compound, system, functional, remark, lowest-energy charge state with the Fermi level at the GaAs valence band edge [e], equilibrium charge state with EF at the conduction band edge of GaAs [e]
O vacancy with added F near the interface of Al2O3 on GaAs(001) terminated by As, "1.8 Å into the amorphous Al2O3 from interface 1, the upper As-terminated (001) face of GaAs against Al2O3", TASK, one site in one model; shallow levels aren't counted; includes a wider rearrangement of the stack; its depth differs with its charge, 1, -1